Simulation summary

compound; space group; case; method; remark; result
Sc2TaNbO8; Cm; -; RPBE; doubtful: it includes the strain energy of another functional's geometry; E_f -2.98 eV atom⁻¹
O4 Si1 W1(100) slab; Cmmm, orthorhombic; d_slab = 12.7 Å; DFT (r2SCAN); -; electron affinity χ 5.25 eV
Pt1 Zn1; C2/m, monoclinic; -; SCAN; -; electronic density of states near the Fermi level (within about 0.4 eV) 0.218 states/eV per atom
ordered InP0.5As0.5; P3m1, trigonal; -; DFT (PBEsol); -; average volume per atom 26.6 Å³ per atom